Simulation summary

## rhombohedral ordered CoGa₀.₇₅Al₀.₂₅ in R3̄m
DFT-LDA results
DOS near E_F (about ±0.2 eV): 0.667 states/eV per atom

## TlInSe in C2/m
TM results
DOS near E_F (about ±0.2 eV): 0.201 states/eV per atom

## orthorhombic Cu1 Hf4 Rh1 in Cmmm
DFT-LDA results
DOS near E_F (about ±0.2 eV): 0.519 states/eV per atom

## rhombohedral Co2 Mg1 Rh1 Sc4 in R3̄m
r2SCAN meta-GGA results
remark: doubtful: a missing or small moment may come from starting with too little spin, or none
DOS near E_F (about ±0.2 eV): 0.383 states/eV per atom

## tetragonal Au1 Fe1 Ti4 in P4/mmm
LAK results
DOS near E_F (about ±0.2 eV): 0.532 states/eV per atom

## orthorhombic Al1 Mn1 Ni1 Rh1 in Pmmm
r2SCAN meta-GGA results
DOS near E_F (about ±0.2 eV): 0.321 states/eV per atom
mean Fermi velocity ⟨v_F⟩: 5.023 10⁵ m/s
spin polarisation in the vicinity of the Fermi level: 38.32 %
maximum local spin moment: 3.849 μB
μ_orb of the most magnetic element: 0.009 μB

## rhombohedral Fe1 O6 Pb2 Zn1 in R3, -1.5% uniaxial strain along [0001]
SOGGA results
DOS near E_F (about ±0.2 eV): 0.249 states/eV per atom
spin polarisation in the vicinity of the Fermi level: -42.15 %
maximum local spin moment: 3.705 μB

## cubic Si2 V1 in Fm3̄m
DFT-LDA results
DOS near E_F (about ±0.2 eV): 1.048 states/eV per atom
mean Fermi velocity ⟨v_F⟩: 3.726 10⁵ m/s
maximum local spin moment: 0.000 μB

## cubic Ni7 Si1 in Fm3̄m
r2SCAN meta-GGA results
DOS near E_F (about ±0.2 eV): 0.908 states/eV per atom
spin polarisation in the vicinity of the Fermi level: -59.28 %
maximum local spin moment: 0.787 μB

## Mo2N in P42/mnm, on the lattice of V2N
HSE06 hybrid DFT results
DOS near E_F (about ±0.2 eV): 0.402 states/eV per atom

## B2 NiMn
HSE06 hybrid DFT results
DOS near E_F (about ±0.2 eV): 0.124 states/eV per atom
spin polarisation in the vicinity of the Fermi level: 99.99 %
maximum local spin moment: 3.990 μB

## tetragonal ordered Hf₀.₅Ti₀.₅Zr₂Si₂ in P4/m, -2% biaxial strain in the (001) plane
HSE03 results
DOS near E_F (about ±0.2 eV): 0.737 states/eV per atom
elastic strain energy: 13.68 meV per atom
mean in-plane normal stress in the tension-positive convention: -6.046 GPa